Formula & Space group & System & Functional & Remark & Quadrupole coupling constant C$_{Q}$ of ⁹⁹Tc [MHz] \\
\hline
tetragonal SrTiO3 & I4/mcm & Tc on Ti's site, charge 0, spin 3/2, about C1 symmetry, nucleus: Tc with 6 O at 1.97 to 2.00 Å, part of the defect and with the most spin & r2SCAN on HSE06 geometries & not checked against measurements; some of the distortion may be the host's own; the sign means little, as η is near 1 & 0.75 \\
β-Ga$_{2}$O$_{3}$ & C2/m & Tc substitutional on Ga, charge +3, spin 1/2, on the Ga site with 4 O at a mean 1.84 Å, about Cs symmetry, nucleus: Tc with 4 O at 1.73 to 1.76 Å, part of the defect and with the most spin & PBEsol on HSE06 geometries & not checked against measurements & -18.8 \\